crystal & space group & theory & remark & result \\
\hline
TiCuAuZn & F-43m, cubic & r²SCAN & - & elastic constant (C11) 159 GPa; elastic constant (C12) 146 GPa; elastic constant (C44) 83.0 GPa \\
Ca$_{2}$LaCu$_{2}$GaO$_{7}$ & P1, triclinic & r²SCAN & - & elastic constant (C44) 49.4 GPa; elastic constant (C55) 47.1 GPa; elastic constant (C66) 62.2 GPa; elastic constant (C14) -1.6 GPa; elastic constant (C15) 2.6 GPa; elastic constant (C16) 1.1 GPa \\
Li5Fe5Si7O24 & P1 & r2SCAN+U & - & elastic constant (C45) 0.1 GPa; elastic constant (C46) -1.5 GPa; elastic constant (C56) 0.7 GPa \\
Mg$_{2}$HgSe$_{3}$ & Cc, monoclinic & r2SCAN+rVV10 & - & elastic constant (C44) 13.2 GPa; elastic constant (C55) 13.4 GPa; elastic constant (C66) 18.2 GPa; elastic constant (C15) 6.5 GPa; elastic constant (C25) -6.9 GPa; elastic constant (C35) -0.2 GPa \\
Bi$_{2}$ZnCrO$_{6}$ & Cm, monoclinic & r2SCAN+U & - & elastic constant (C11) 173 GPa; elastic constant (C12) 90.3 GPa; elastic constant (C13) 66.8 GPa; elastic constant (C22) 172 GPa; elastic constant (C23) 71.9 GPa; elastic constant (C33) 95.5 GPa \\
VGe & Cmcm, orthorhombic & r²SCAN & - & elastic constant (C44) 51.7 GPa; elastic constant (C55) 128 GPa; elastic constant (C66) 113 GPa \\
Sr3Tl5 & Cmcm & r²SCAN & - & elastic constant (C11) 52.5 GPa; elastic constant (C12) 22.2 GPa; elastic constant (C13) 23.7 GPa; elastic constant (C22) 42.6 GPa; elastic constant (C23) 22.1 GPa; elastic constant (C33) 44.3 GPa \\
Sm$_{2}$SCl$_{4}$ & C2/c, monoclinic & r²SCAN & - & elastic constant (C44) 38.8 GPa; elastic constant (C55) 27.9 GPa; elastic constant (C66) 18.2 GPa; elastic constant (C15) 1.4 GPa; elastic constant (C25) 0.6 GPa; elastic constant (C35) -5.6 GPa \\
C$_{12}$H$_{26}$N$_{2}$O$_{10}$ & P-1, triclinic & r2SCAN+rVV10 & - & elastic constant (C11) 37.4 GPa; elastic constant (C12) 17.3 GPa; elastic constant (C13) 21.1 GPa; elastic constant (C22) 27.0 GPa; elastic constant (C23) 17.8 GPa; elastic constant (C33) 65.9 GPa \\
K$_{2}$PbRh$_{2}$O$_{6}$ & C2/m, monoclinic & r²SCAN & - & elastic constant (C46) 10.3 GPa \\
Ca2Pd6Sb & C2/m & r²SCAN & - & elastic constant (C11) 145 GPa; elastic constant (C12) 74.7 GPa; elastic constant (C13) 86.5 GPa; elastic constant (C22) 159 GPa; elastic constant (C23) 96.0 GPa; elastic constant (C33) 147 GPa \\
La3Cu4Zn7 & C2/m & r²SCAN & - & elastic constant (C44) 33.5 GPa; elastic constant (C55) 27.5 GPa; elastic constant (C66) 24.5 GPa; elastic constant (C15) -7.8 GPa; elastic constant (C25) -5.8 GPa; elastic constant (C35) 6.2 GPa \\
La4AgN & Pmmn & r²SCAN & elastically unstable & elastic constant (C44) -8.9 GPa; elastic constant (C55) 14.9 GPa; elastic constant (C66) 20.8 GPa \\
Ho(TeO$_{3}$)Cl & Pnma, orthorhombic & r²SCAN & - & elastic constant (C11) 41.8 GPa; elastic constant (C12) 13.3 GPa; elastic constant (C13) 36.4 GPa; elastic constant (C22) 160 GPa; elastic constant (C23) 30.4 GPa; elastic constant (C33) 117 GPa \\
VFe & Pm-3m, cubic & r²SCAN & - & elastic constant (C11) 228 GPa; elastic constant (C12) 47.2 GPa; elastic constant (C44) 97.4 GPa \\
C12H8FeMoN2O4 & P21/m & r2SCAN+rVV10 & - & elastic constant (C44) 3.9 GPa; elastic constant (C55) 18.7 GPa; elastic constant (C66) 2.2 GPa; elastic constant (C15) -4.0 GPa; elastic constant (C25) -1.3 GPa; elastic constant (C35) 8.0 GPa \\